Computed values

We ran PBE0@PBE on the (010) surface plane of Ge1 O4 Si1 (#65) (9.2 Å thick) and found that its computed lowest direct bandgap is 4.705 eV.